When a neutral Bi vacancy in MgPt6Bi [P4/mmm] (32-atom cell, from the pure elements) is calculated with PET-OMAD-S (machine-learned potential), the defect formation energy is 1.5 eV.
We ran r2SCAN meta-GGA on a neutral Sb antisite on the Te site (site 8 of 9) in a sheet of Bi2Sc2Sb2Te9 (30-atom cell, from the pure elements) and found that its defect formation energy is 1.1 eV.
When a neutral vacancy on the Hg sublattice (site 4 of 4) in Hg4CdAs2I4 [P2_1] (44-atom cell, from the pure elements) is calculated with optB88-vdW (remark: doubtful: it includes the strain energy of another functional's geometry), the defect formation energy is 1.7 eV.
We ran DFT-LDA on a neutral vacancy on the Cu sublattice in CuCo2Y5 [Fmmm] (32-atom cell, from the pure elements) (remark: doubtful: it includes the strain energy of another functional's geometry) and found that its defect formation energy is 1.3 eV.
We ran r2SCAN+D3(BJ)-ATM on a neutral vacancy on the As sublattice in Al5P3As2 [C2] (30-atom cell, from the pure elements) (remark: doubtful: it includes the strain energy of another functional's geometry) and found that its defect formation energy is 4.7 eV.
We ran rVV10 on a neutral vacancy on the N sublattice (site 5 of 6) in AlGa3B4N8 [Cm] (32-atom cell, from the pure elements) and found that its defect formation energy is 2.2 eV.
When a neutral vacancy on the Pd sublattice in CuPdSc [Cmcm] (36-atom cell, from the pure elements) is calculated with DFT (PBEsol), the defect formation energy is 2.2 eV.
When a neutral vacancy on the Ga sublattice in Ga2AgAu5 [I4/mcm] (32-atom cell, from the pure elements) is calculated with PET-OMat-S (machine-learned potential), the defect formation energy is 0.3 eV.
When a neutral vacancy on the Sn sublattice in SnBa4P [P4/mmm] (24-atom cell, from the pure elements) is calculated with r2SCAN meta-GGA, the defect formation energy is 2.9 eV.
When a neutral vacancy on the In sublattice (next to 12 Cu and 4 In) in In3Cu8Hf [P3m1] (36-atom cell, from the pure elements) is calculated with MACE-MPA-0 (machine-learned potential), the defect formation energy is 0.6 eV.
We ran DFT (PBEsol) on a neutral Hf antisite on the Sc site in Hf2ScYP4 [P2/m] (32-atom cell, from the pure elements) and found that its defect formation energy is 0.7 eV.
When a neutral Sb-on-P antisite (site 1 of 4) in Ga6P4AsSb [Pm] (24-atom cell, from the pure elements) is calculated with DFT-LDA, the defect formation energy is 0.8 eV.
We ran DFT (PBEsol) on a neutral vacancy on the Cu sublattice (site 2 of 2) in Cu2RhTa [I-4m2] (36-atom cell, from the pure elements) and found that its defect formation energy is 1.6 eV.
When a neutral vacancy on the B sublattice in CuRaB2O5 [C2] (27-atom cell, from the pure elements) is calculated with r2SCAN meta-GGA, the defect formation energy is 9.3 eV.
We ran OFR2 on a neutral vacancy on the La sublattice in GaAgLa4 [P4/mcc] (24-atom cell, from the pure elements) (remark: doubtful: it includes the strain energy of another functional's geometry) and found that its defect formation energy is 1.7 eV.
We ran HSE06 hybrid DFT on a neutral H interstitial in La6As2P3Se [P-1] (36-atom cell, from the pure elements) (remark: doubtful: it includes the strain energy of another functional's geometry) and found that its defect formation energy is 0.3 eV.